Calculated properties

HSE06 hybrid DFT gives Rb4TeSSe4 in #8 (+0.8% isotropic strain within the (100) plane) a maximum first-shell Te–neighbour separation r$_{max}$ of 2.541 Å.
HSE06 hybrid DFT predicts that Pb$_{4}$S$_{3}$Te in C2/m (+1.5% axial strain in the [100] direction) has a maximum first-shell Te–neighbour separation r$_{max}$ of 3.201 Å and a mean lateral strain ε$_{lat}$ of -0.502 %.
r²SCAN+rVV10 gives SnTe in Pnma (+1.6% biaxial strain in the (100) plane) a maximum first-shell Te–neighbour separation r$_{max}$ of 2.998 Å and a (100) out-of-plane strain of -0.586 %.
HSE06 hybrid DFT gives Ag2CdSiSe3Te in Cm (at 1 GPa) a maximum first-shell Te–neighbour separation r$_{max}$ of 2.813 Å and a volume change of -1.996 %.